## ordered Cs₁.₅K₀.₅S (P4̄m2)
WC results
atomic volume: 40 Å3/atom

## Ag5Al (Cmmm)
EAM (force field) results
atomic volume: 17 Å3/atom

## AgPbSm (Cmc2₁)
DFT (PBEsol) results
atomic volume: 25 Å3/atom

## ordered Sr₀.₅Ca₁.₅SCl₂ (Pm)
HSE06+D3(BJ) results
atomic volume: 26 Å3/atom